Simulation summary

- pentavanadium octasulfide (C2/m, #12): PBEsol ΔE_f -1.05 eV per atom
- AlSi3As4 (P4_332, #212): HSE06 average volume per atom 23.5 Å³ per atom
- Cu3Mo2O9 (Pnma): r2SCAN volumetric mass density 4.51 g/cm³, energy above the lowest-energy combination of other phases 10 meV per atom, crystal binding energy relative to isolated atoms 4.98 eV per atom
- Sr20TiO21 (P-3, #147): r2SCAN maximum magnetic moment on an individual atom 1.33 μB, magnetisation μ_0M 0.00 T, energy of the lowest non-ferromagnetic order relative to the ferromagnetic state -2 meV per magnetic atom